First-principles data

## MgGeN2 (P3m1), (11-20) surface, 9.6 Å film
PBEsol+D3 results
ionization potential: 4.65 eV

## TlGaTe2 (I4/mcm), (101) surface, 10.5 Å film
DFT-LDA results
ionization potential: 4.86 eV